amorphous TiO2 with 4.1 OH per 100 Å² of surface, bis(cyclopentadienyl)dihydridomolybdenum adsorbed, 1.46 nm² cell by transition-state theory on r²SCAN+rVV10 (remark: not checked against measurements; one patch of a glass that a learned potential made) → Arrhenius E_a for molecular desorption at 250 °C 1.21 eV, log10 of the desorption prefactor of the molecularly adsorbed species in s⁻¹ at 250 °C 17.2, lg(k_des/s⁻¹), molecular desorption, T = 150 °C 2.9, lg(k_des/s⁻¹), molecular desorption, T = 250 °C 5.6, lg(k_des/s⁻¹), molecular desorption, T = 350 °C 7.5, lg(k_des/s⁻¹), molecular desorption, T = 450 °C 8.8
bare Si(100), with buckled dimers (p(2×2)), band of the rock of CH3 bonded to N (the 2nd highest in wavenumber of 3 such; one mode per cell) at the reacting site after the step SiMe3(NMe2) → SiMe3* + NMe2*, 1.2 nm² cell by rev-vdW-DF2 (remark: not checked against measurements; the product may have lower forms) → surface-normal component of the infrared intensity per cell 2.0 km/mol
gas-phase dissociative electron attachment e⁻ + Nb(NtBu)(NEt2)3 → Nb(NtBu)(NEt2)2 + NEt2⁻ by PBE0-D3(BJ)//ωB97X-D3(BJ) (remark: not checked against measurements) → thermochemical threshold E_th(0 K) 2.89 eV
Ni5Al3 intermetallic [Cmmm, orthorhombic], stoichiometric crystal, with the a axis shorter than b by RPBE + transition-state theory with r²SCAN vibrations (remark: the same calculation in r2SCAN missed its lab check on diffusion in compounds; a lower path may exist) → Arrhenius activation energy of the a-axis net-transport diffusion coefficient (not the tracer one) of Ni at 300 °C 2.14 eV, log₁₀ of the a-axis Ni diffusivity for net mass transport (not the tracer diffusivity) in cm²/s at 100 °C -30.6, log₁₀ of the a-axis Ni diffusivity for net mass transport (not the tracer diffusivity) in cm²/s at 300 °C -20.5, log₁₀ of the a-axis Ni diffusivity for net mass transport (not the tracer diffusivity) in cm²/s at 400 °C -17.7
amorphous ZrO2 layer between (001)-oriented TiN electrodes, Zr atom (bonded to 6 O at 2.01 to 2.38 Å; 5.3 Å into the amorphous ZrO2 from the electrode's outer plane) in a stack by DFT-r2SCAN (remark: one small model of the interface; the stack has a lower, rebuilt form) → topological (Bader) charge of Zr in the ground state 2.64 e
benzaldehyde adsorbed on β-Si3N4(0001) with 6.0 NH2 and 6.0 NH per nm², coverage 0.67 per nm², intact by HSE06-D3//r²SCAN+rVV10 (remark: not checked against measurements) → adsorption energy E_ads (negative = exothermic) -0.58 eV
dehydrated amorphous SiO2 with 1.4 free OH groups per nm² and strained, exposed Si atoms, reaction O-H* + Hf(NMe2)4 → O-Hf(NMe2)3* + HNMe2 (Hf(NMe2)4 = tetrakis(dimethylamido)hafnium) at a full inhibitor layer of butanethiol (bound by BuSH → C4H9S* + H*; 0.7 per nm²), 1.45 nm² cell by HSE06-D3(BJ)//r²SCAN+rVV10 (remark: not checked against measurements; one patch of a glass that a learned potential made; the slab has a lower form) → energy change of reaction from isolated reactants to adsorbed products -2.27 eV, reaction energy from the separated reactants to the separated products -1.69 eV
isolated neutral Ar–Sc atom pair, lowest electronic state found, spin-unrestricted by scalar-relativistic r²SCAN → number of unpaired electrons (n_α − n_β) at r = 2 Å 1
surface reaction CH2NC(CH3)NC* + O* ⟶ CHNC(CH3)NC* + OH* on the Ru(10-15) slab by RPBE//rev-vdW-DF2 → barrier height from the separately adsorbed reactants 1.78 eV
substitutional defect Re_Zr in an unsupported 1T-ZrSe2 sheet one monolayer thick by r²SCAN+rVV10 → q at E_F = E_VBM + E_g/2 0.00 e
amorphous InGaZnO4 (cooled at 270 K/ps), O atom (bonded to 1 In, 1 Ga and 2 Zn; 3.10 Å from the defect) at an O vacancy holding two H (charge 0; as two H on metals; the missing O was bonded to 1 In, 1 Ga and 2 Zn; nearest metals Ga at 1.9 Å, Zn at 2.1 Å, Zn at 3.1 Å, In at 3.3 Å and In at 3.4 Å) by DFT-r2SCAN (remark: not checked against measurements; a learned potential made the glass; includes a lasting rearrangement of the glass; with the core hole its sign may differ) → initial-state O 1s core-level binding energy shift relative to the O average in the defect-free film 0.41 eV, defect-induced initial-state shift in the O 1s binding energy of the same atom 0.07 eV
hydroxylated α-Al2O3(0001) surface with 15.3 bridging OH groups per nm², band of the bend of OH bonded to two Al (the highest in wavenumber of 3 such; 5 modes per cell) at the reacting site before the step O-H* + MoF6 → O-MoF5* + HF, 1.4 nm² cell by DFT-PBEsol (remark: such values missed their lab check in r2SCAN+rVV10) → intensity-weighted mean harmonic frequency 925 cm^-1
isolated neutral Cl–Sn atom pair, lowest electronic state found, relative to the separate atoms by scalar-relativistic PBE0 (remark: not checked against measurements) → interaction potential at an internuclear distance of 0.25 Å 8921.4 eV, interaction potential at an internuclear distance of 0.3 Å 5960.0 eV, interaction potential at an internuclear distance of 0.35 Å 4070.4 eV, interaction potential at an internuclear distance of 0.4 Å 2853.8 eV, interaction potential at an internuclear distance of 0.45 Å 2067.5 eV, interaction potential at an internuclear distance of 0.5 Å 1540.9 eV
Pt2Si (platinum silicide) [I4/mmm, tetragonal], silicon on the platinum site by r²SCAN + dilute-defect thermodynamics (remark: not checked against measurements) → E_f^eff (300 °C, stoichiometric) 2.88 eV, effective defect formation energy E_f,eff from the local Arrhenius slope of concentration at 300 °C, off-stoichiometric with 0.2 at.% excess Pt 4.62 eV, effective defect formation energy E_f,eff from the local Arrhenius slope of concentration at 300 °C, off-stoichiometric with 0.2 at.% excess Si -0.02 eV
the reaction N(CH3)2* + HI* → HN(CH3)2* + I* on W(110) by rev-vdW-DF2 (remark: not checked against measurements) → Δ_rE for separately adsorbed species -1.66 eV
gaseous Mo(O)Et, name: ethyloxomolybdenum by B2GP-PLYP-D3(BJ)//ωB97X-D3(BJ) (remark: the doublet is spin-contaminated, so the true gap may differ much) → electronic energy of the doublet relative to the quartet 0.41 eV
decomposition of adsorbed AlH(CH3)2Cl to adsorbed AlH(CH3)Cl and adsorbed CH3 on Al/Ni-terminated NiAl(110) by harmonic transition-state theory on r²SCAN+rVV10//rev-vdW-DF2 (remark: the same calculation in rev-vdW-DF2 missed its lab check on barriers; an earlier saddle may be higher) → log10(k_1/s⁻¹), forward step, T = 200 °C 8.9, log10(k_1/s⁻¹), forward step, T = 300 °C 9.3, log10(k_1/s⁻¹), forward step, T = 400 °C 9.7, log10 of the reverse rate constant in s⁻¹ at 300 °C, per site at unit coverages 1.9
gaseous IrCp(PMe3), name: (cyclopentadienyl)(trimethylphosphine)iridium by B2GP-PLYP-D3(BJ)//ωB97X-D3(BJ) (remark: the singlet is spin-contaminated, so the true gap is probably about twice this) → S–T gap E_singlet − E_triplet (without ZPVE) 0.16 eV
antipolar orthorhombic (Pbca) HfO2 with Ce on 3.12% of the cation sites, stress-free, one quasi-random Hf31CeO64 cell by r²SCAN+rVV10 → minimum pseudocubic lattice parameter 5.007 Å, intermediate pseudo-cubic cell parameter 5.061 Å, longest pseudocubic axis 5.229 Å
ferroelectric LiNbO3 [R3c, rhombohedral], nitrogen dopant on an oxygen site by DFT-HSE06 → N–O nearest-neighbour bond length for charge +5 1.23 Å, magnitude of the N displacement from its lattice site for defect charge +5 1.50 Å, N–O nearest-neighbour bond length for charge +4 1.33 Å, magnitude of the N displacement from its lattice site for defect charge +4 1.55 Å, N–Nb nearest-neighbour bond length for charge -1 1.82 Å, magnitude of the N displacement from its lattice site for defect charge -1 0.06 Å
SrF2(111) facet, top Sr atom (originally bonded to 7 F) carrying 1 CH3 (the surface has 1 F fewer), 1.29 nm² cell by r²SCAN+rVV10 → atomic charge of Sr from Bader analysis 1.70 e, total Bader charge on the ligands -0.80 e, outward relaxation of the Sr atom 0.00 Å, length of the shortest bond between Sr and a surface atom 2.48 Å, number of remaining Sr–surface bonds 6
BN [F-43m], Na on B's site, charge +1, 3 unpaired electrons, no free-carrier scattering, 1e20 defects/cm³, 300 K, relaxation-time approximation by PBEsol (partly with r²SCAN force constants) + T-matrix and Boltzmann transport (remark: the same calculation in r2SCAN missed its lab check on dopants that give free carriers; the defect's scattering is probably a little low; leaves out scattering by the defect's spin or reorientation; from a small supercell, whose images affect the defect strongly) → frequency up to which the spectral thermal conductivity integrates to 50% of κ_lat 11 THz, MFP below which phonons contribute 50% of the lattice thermal conductivity 110 nm
CH3CHCH(ads) → CH2CHCH(ads) + H(ads) on Al-terminated RuAl(100) by optB88-vdW//rev-vdW-DF2 (remark: not checked against measurements) → Δ_rE for separately adsorbed species 0.05 eV
β-Ga2O3 [C2/m, monoclinic], zinc dopant on a gallium site, tetrahedral Ga site, charge -1, no free-carrier scattering, 1e20 defects/cm³ by PBEsol (partly with r²SCAN force constants) + T-matrix and Boltzmann transport (remark: the same calculation in r2SCAN missed its lab check on dopants that give free carriers; the defect's scattering is probably a little low; the longest shear waves are probably too slow) → average rate of phonon scattering by defects at 1 THz from bond-stiffness changes alone 0.11 ns⁻¹